[r²SCAN] NiCoIn2Sb2 in R3m: formation energy = -0.1 eV/atom
[HSE06] Bi3TiBa in P63/mmc (remark: doubtful: it includes the strain energy of another functional's geometry): formation energy = -0.5 eV/atom